Computed values

At the r²SCAN+rVV10 with HSE06 band edges level, the CoAl2O4(111)/MoSe2(0001) heterointerface shows a valence band offset of the film with respect to the substrate of -1.53 eV and a conduction band offset of the film with respect to the substrate of 2.16 eV.
At the r²SCAN+rVV10 with HSE06 band edges level, Fm-3m MgO(100) on P3121 Te(10-10) shows a valence band offset of the film with respect to the substrate of -1.79 eV and a conduction band offset of the film with respect to the substrate of 4.49 eV.
At the HSE06 + spin-orbit coupling level, the junction between CdTe and Zn0.125Cd0.875Se0.375Te0.625 (substrate: CdTe(001)) shows a conduction band offset of the second layer with respect to the first layer of -0.275 eV, a valence band offset of the first layer with respect to the second layer of 0.0691 eV, a calculated Eg(first layer) of 1.27 eV and a calculated Eg(second layer) of 1.06 eV.
At the r²SCAN+rVV10 level, Hf(0001) on HfO2(110) (polar orthorhombic hafnia structure) shows a separation between the metal and substrate slabs of 1.17 Å.
According to DFT (r2SCAN), Mg0.7Al0.3O1.15/GaN (remark: a learned potential made the glass) has a density of the insulating layer of 2.89 g/cm3 and an electronic dielectric constant of the gate insulator of 2.76.
At the HSE06 + spin-orbit coupling level, the junction between Al0.625Ga0.375P0.375Sb0.625 and InP (substrate: InP(001)) shows a conduction band offset of the second layer with respect to the first layer of -0.557 eV, a valence band offset of the first layer with respect to the second layer of 0.573 eV, a calculated Eg(first layer) of 1.37 eV and a calculated Eg(second layer) of 1.38 eV.
According to r²SCAN+rVV10 with HSE06 band edges, the In(101)/SnS2(0001) interface (remark: this method failed a lab check: a barrier's change between two metals on one substrate) has a ΦBn of 0.240 eV and a ΦBp of 2.04 eV.
At the r²SCAN+rVV10 with HSE06 band edges level, a bilayer with HfSeS on top of MoxW1−xTe2 (x = 0.5) shows a conduction band offset of the top layer with respect to the bottom layer of -1.02 eV.
According to r²SCAN+rVV10, P-3m1 MgCl2(0001) on P42/nmc ZrO2(101) has a work of separation of 0.343 J m⁻², a shortest distance across the interface of 3.19 Å and an interface dipole potential step ΔV of -0.641 eV.
According to r²SCAN+rVV10 with HSE06 band edges, the PtO2(100)/orthorhombic BaTiO3(010) heterointerface has a valence band offset of the film with respect to the substrate of 0.964 eV and a conduction band offset of the film with respect to the substrate of -0.438 eV.
At the DFT (r2SCAN) level, HfNb2S3 (P-62m, No. 189) shows an E_f of -1.27 eV per atom.
At the r²SCAN+rVV10 with HSE06 band edges level, the SnO2(100)/KNbO3(010) heterointerface shows a valence band offset of the film with respect to the substrate of -0.295 eV and a conduction band offset of the film with respect to the substrate of -0.733 eV.
At the r²SCAN+rVV10 with HSE06 band edges level, the MoP(0001)/AlN(11-20) interface, coincidence cell 2 (remark: this method failed a lab check: a barrier's change between two metals on one substrate) shows a ΦBn of 2.56 eV and a ΦBp of 3.08 eV.
At the DFT (r2SCAN) level, Zn8TeSe2S5 (C2) shows an atomic volume of 21.3 Å³/atom.
According to r²SCAN+rVV10 with HSE06 band edges, the Nb5Se4(110)/CaSe(100) interface (remark: this method failed a lab check: a barrier's change between two metals on one substrate) has a ΦBn of 1.14 eV and a ΦBp of 1.71 eV.
According to HSE06 + spin-orbit coupling, the junction between Al0.9375Ga0.0625P0.75Sb0.25 and GaP (substrate: GaP(110)) has a conduction band offset of the second layer with respect to the first layer of 0.889 eV, a valence band offset of the first layer with respect to the second layer of 0.408 eV, a calculated Eg(first layer) of 0.921 eV and a calculated Eg(second layer) of 2.22 eV.
According to DFT (r2SCAN), Hf5Ti2CuAl (Cmmm, No. 65) has an E_f of -0.12 eV per atom.
At the r²SCAN+rVV10 with HSE06 band edges level, the CaSnF6(01-12)/MnPS3(001) heterointerface shows a valence band offset of the film with respect to the substrate of -4.62 eV and a conduction band offset of the film with respect to the substrate of 0.366 eV.
According to r²SCAN+rVV10, the TeO2(101)/MgSb2O6(100) interface has a work of separation of 0.798 J m⁻², a shortest distance across the interface of 1.97 Å and an interface dipole potential step ΔV of -0.631 eV.
At the r²SCAN+rVV10 level, Ama2 Sr2GeSe4(100) on F-43m SiC(110) shows a work of separation of 0.779 J m⁻², a shortest distance across the interface of 2.33 Å and an interface dipole potential step ΔV of -1.66 eV.
According to r²SCAN+rVV10, the BaAg5(0001)/Pd3Sn(111) interface has a work of separation of 2.38 J m⁻², a shortest distance across the interface of 2.79 Å and a contact potential of -0.516 eV.
At the DFT (r2SCAN) level, V4N (P3121, No. 152) shows a modulus of rigidity (G) of 64 GPa and a tensile modulus of 176 GPa.
At the r²SCAN+rVV10 level, the interface between Ir(111) and ZrO2(001) (baddeleyite type) shows a separation between the metal and substrate slabs of 1.96 Å.
According to r²SCAN+rVV10, YCuSn (P63mc, No. 186) has a magnetic moment of 0.00 μB per atom.
At the r²SCAN+rVV10 level, the CaCl2(010)/As2Se3(010) interface shows a work of separation of 0.261 J m⁻², a shortest distance across the interface of 3.19 Å and an interface dipole potential step ΔV of 0.845 eV.
According to r²SCAN+rVV10 with HSE06 band edges, the orthorhombic SrZrO3(001)/ZnSe(110) heterointerface has a valence band offset of the film with respect to the substrate of -2.38 eV and a conduction band offset of the film with respect to the substrate of 0.583 eV.
According to DFT (r2SCAN), CuBeAlSi2S7 (P31, No. 144) has a high-frequency dielectric constant ε∞ (r2SCAN) of 4.86.
According to r²SCAN+rVV10, the FeSn(10-10)/TiO2(101) (P42/mnm) interface has a shortest distance across the interface of 1.96 Å and an interface dipole potential step ΔV of -0.187 eV.
At the r²SCAN+rVV10 level, the Ag(111)/CoSb3(110) interface shows a shortest distance across the interface of 2.51 Å.
According to DFT-PBEsol, W2Be (I4/mcm, No. 140) has an E_f of -0.10 eV per atom.
At the r²SCAN+rVV10 with HSE06 band edges level, the MgO(100)/Ge2Sb2Te5(0001) heterointerface shows a valence band offset of the film with respect to the substrate of -1.65 eV and a conduction band offset of the film with respect to the substrate of 4.71 eV.
At the r²SCAN+rVV10 with HSE06 band edges level, the GaS(0001)/YVO4(100) heterointerface shows a valence band offset of the film with respect to the substrate of 2.46 eV and a conduction band offset of the film with respect to the substrate of 0.285 eV.